Calculated properties

crystal  symmetry  case  functional  remark  result  lab value
cobalt disilicide (CoSi2)  P4/mmm, #123  (110) facet, 7.6 Å thick film  PBEsol  -  magnetic moment 0.0 μ_B/atom  -
La3YO6  Pm, #6  Va_La^× (site 1 of 3), supercell size: 30 atoms  PBE  doubtful  M_tot per cell 3 μ_B  -
ZrGa3  I4/mmm  -  PBE  -  enthalpy of formation -0.5 eV per atom  -
α-tin monoxide  -  2D sheet, 3 monolayers  PBEsol+D3(BJ)  -  ionisation energy 4.2 eV  SnO (P4/nmm): ionisation energy 4.65 eV (film, p-type, measured in air, photoelectron spectroscopy in air)